Lu15YV16O64 in I-4m2, no. 119 by DFT-HSE06 -> computed band gap with SOC 4.48 eV
Be16Ge8Si8BiP31 in P1 by r2SCANh -> computed band gap with SOC 1.30 eV, volumetric mass density 3.19 g/cc, decomposition energy ΔEd (compound minus competing phases) 25 meV/atom